Computed values

| compound | case | functional | remark | ¹⁷O quadrupole coupling C_Q (eQV_zz/h) [MHz] |
|---|---|---|---|---|
| low-density amorphous InGaZnO4 (5.53 g/cm³) | O atom (bonded to 1 In and 3 Zn; 3.95 Å from the defect) at an O vacancy (charge 0; the missing O was bonded to 1 Ga and 2 Zn; nearest metals Zn at 1.7 Å, Ga at 1.9 Å, Zn at 2.5 Å, Zn at 3.3 Å and Ga at 3.8 Å) | LAK on r²SCAN geometries | such values missed their lab check; a learned potential made the glass; it may ionize in a larger cell | 1.80 |